| crystal | space group | case | theory | lowest Γ-point phonon frequency excluding acoustic modes (imaginary reported as negative) [1/cm] |
|---|---|---|---|---|
| RbSn2Sb3O12 | R-3, No. 148 | - | MACE-MPA-0 (machine-learned potential) | 23.01 |
| KNaI2 | R-3m | -3% biaxial strain in the (0001) plane | DFT-PBEsol | 53.28 |